DFT results

Formula & Symmetry & Method & N(E_F) [per eV per atom] \\
\hline
tetragonal ordered Ta0.5Nb2.5Mo2 & P4/mmm & DFT (r2SCAN) & 0.75 \\
monoclinic Sc3FeAg & P21/m & DFT (r2SCAN) & 0.67 \\
CaRu4P12 & Im-3 & DFT (r2SCAN) & 0.20 \\
orthorhombic Sr2Mg3Bi4 & Cmce & r2SCAN+rVV10 & 0.26 \\
tetragonal SrLa2SbN & P4/mmm & r2SCAN+rVV10 & 0.62 \\
La2Pd5Zn2 & P4/mmm & DFT (r2SCAN) & 0.44 \\
BaAg3Ge & I4mm & DFT (r2SCAN) & 0.38 \\
cubic Sc2MgGa & Fm-3m & DFT (r2SCAN) & 0.65 \\
Mg2Ag5Au5 & C2/m & DFT (r2SCAN) & 0.25 \\
tetragonal Ba2CaPt4Sb3 & P-4m2 & r2SCAN+rVV10 & 0.44 \\
tetragonal Sr2CaPd4Ga3 & P-4m2 & DFT (r2SCAN) & 0.53 \\
orthorhombic Ca2AgIn & Pmma & DFT (r2SCAN) & 0.57 \\
tetragonal ZnIn2Ga9 & P4/mmm & DFT (r2SCAN) & 0.39 \\
monoclinic La4CO2S & P2/m & DFT (r2SCAN) & 0.34 \\
tetragonal AuSn4 & I41/a & DFT (r2SCAN) & 0.46 \\
hexagonal Ni3InGe2 & P6/mmm & DFT (r2SCAN) & 0.27 \\